YGaAlN3 [Cm]
functional: LDA
cell length a: 5.771 angstrom
unit-cell parameter b: 10.10 angstrom
length of lattice vector c: 5.125 angstrom
crystal density: 5.059 g/cm3
nearest-neighbor distance averaged over all atoms: 1.950 angstrom
β (conventional cell): 90.09 deg

2H-tungsten diselenide, Br_Se, on 1 of 16 sublattice sites
functional: PBE+D3(BJ)
ΔE_sub: 1.32 eV

CrGeTe2(100) slab [Pnnm], 13.6 Å thin film
functional: LDA
work function φ: 4.60 eV

Ge2Sn [P-3m1], neutral Ge_Sn, 24-atom supercell, Sn-rich conditions
functional: PBEsol
remark: doubtful: it includes the strain energy of another functional's geometry
E_form: -0.21 eV

SnSi2Ge3 [Pmn21]
functional: PBE
cell length a: 4.109 angstrom
unit-cell parameter b: 12.29 angstrom
length of lattice vector c: 5.792 angstrom
crystal density: 4.459 g/cm3
nearest-neighbor distance averaged over all atoms: 2.444 angstrom
minimum interatomic distance excluding H atoms: 2.363 angstrom

HfPdBi(110) slab [I4mm], 11.9 Å thin film
functional: PBE
nearest-neighbor distance averaged over all atoms: 2.822 angstrom
geometric slab thickness excluding atomic radii: 9.889 angstrom
minimum nearest-neighbour distance: 2.609 angstrom

wurtzite magnesium sulfide(10-10) slab [P63mc], 10.5 Å thin film
functional: r2SCAN
electron affinity (EA): 2.73 eV

Ba2TiMnSb4 [I-4m2]
functional: PBEsol
remark: doubtful
density of states within about 0.2 eV of the Fermi energy: 0.514 states/eV per atom
degree of spin polarisation around E_F: -81.61 %
largest atomic spin magnetic moment: 3.820 μ_B

NiAs-type SnCu [P63/mmc], neutral O interstitial, 32-atom cell, Cu-rich
functional: r2SCAN
remark: doubtful: it includes the strain energy of another functional's geometry
E_form: -0.36 eV

Mg3NH3 [Pm-3m], Cd substituting for Mg, 1 in 12
functional: PBE
remark: doubtful: it includes the strain energy of another functional's geometry
ΔE_sub: 2.17 eV

Al4BP5 [Cm]
functional: r2SCAN
volume per atom: 18.6 A^3/atom

CdCl2 [R-3m], sheet, 3 layers
functional: rVV10
valence band maximum below the vacuum level: 8.04 eV